First-principles data

| Formula | Space group | System | Theory | Remark | Mean outward NN displacement Δr around the defect [Å] | Maximum host-atom displacement [Å] |
|---|---|---|---|---|---|---|
| Ti6InBi | Pm-3 | neutral Bi vacancy, 32-atom cell | r²SCAN | - | -0.057 | 0.058 |
| AgGa3Al | P63mc | neutral Ga antisite on the Ag site, 40-atom cell | r²SCAN | - | 0.011 | 0.037 |
| La12Y3In | P4/mmm | neutral La monovacancy (site 4 of 5), 32-atom cell | r²SCAN | - | -0.100 | 0.734 |
| Fe3GeTe2 | P63/mmc | neutral Fe vacancy (11-fold site), 36-atom cell | rVV10 | - | -0.069 | 0.236 |
| Y12In3Al | P4/mmm | neutral In monovacancy (site 1 of 2), 32-atom cell | r²SCAN | - | 0.049 | 0.074 |
| ScFeSi | P4/nmm | neutral Si monovacancy, 24-atom cell | r²SCAN | doubtful | -0.240 | 0.241 |
| Zr2MoRh | Fm-3m | neutral Mo antisite on the Zr site, 32-atom cell | r²SCAN | - | -0.061 | 0.118 |
| Si4C | C2/m | neutral Si monovacancy (site 2 of 4), 30-atom cell | r²SCAN | - | 0.367 | 0.652 |
| SnCo3Ge2 | P6/mmm | neutral Ge monovacancy, 36-atom cell | r²SCAN | - | 0.033 | 0.106 |
| KCr3O8 | P-1 | neutral Cr monovacancy (4-fold site), 36-atom cell | HSE | - | -0.079 | 1.161 |
| La3In4Ge | I4/mcm | neutral In antisite on the La site (10-fold site), 32-atom cell | r²SCAN | - | -0.127 | 1.014 |
| Ca3CoRhO6 | R-3c | neutral Co monovacancy, 44-atom cell | r²SCAN | - | 0.217 | 0.241 |
| La2OS2 | Ibam | neutral S monovacancy, 30-atom cell | r²SCAN | - | 0.013 | 0.184 |
| Y3PdNiCuAl3 | P3 | neutral Pd antisite on the Al site, 27-atom cell | r²SCAN | - | 0.007 | 0.137 |
| Nb2Pd9Zn | P4/mmm | neutral Pd-on-Nb antisite, 24-atom cell | r²SCAN | - | 0.021 | 0.102 |
| ferroelectric LiNbO3 | R3c | neutral Nb vacancy, 40-atom cell | r²SCAN | - | 0.268 | 0.542 |